With r²SCAN+rVV10, we obtain for Mg3AsN (Cmcm) a ΔH_f of -0.72 eV per atom.
Calculations on boron phosphate (Pa-3) with r2SCAN yield a ΔH_f of -2.43 eV per atom.
With r²SCAN+rVV10, we obtain for 2H-niobium disulfide a ΔH_f of -1.23 eV per atom. In the lab, NbS2 (phase not stated) shows a formation enthalpy of -356 kJ/mol, or -1.23 eV/atom (298.15 K).
With r²SCAN+rVV10, we obtain for LaAcI2 (P-3m1) a ΔH_f of -1.26 eV per atom.
With r²SCANh, we obtain for NaZn4N3 (R-3m) a ΔH_f of -0.08 eV per atom.
With r2SCAN, we obtain for SrNiPF (P4/nmm) a ΔH_f of -2.14 eV per atom.
With r²SCAN+U, we obtain for elpasolite Cs2KCoF6 (nonmagnetic calculation) a ΔH_f of -2.77 eV per atom.
With r2SCAN, we obtain for ThPtGe (P63/mmc) a ΔH_f of -1.19 eV per atom.
With r2SCAN, we obtain for beta-manganese monoboride a ΔH_f of -0.47 eV per atom. As measured, it has a formation enthalpy of -75.3 kJ/mol (orthorhombic, 298.15 K).
With PBEsol, we obtain for HfTiTc (I4mm) a ΔH_f of -0.31 eV per atom.
Calculations on Ti5Ga4 (P63/mcm) with r2SCAN yield a ΔH_f of -0.50 eV per atom.
Calculations on SrCuSb (P-6m2) with r2SCAN yield a ΔH_f of -0.80 eV per atom.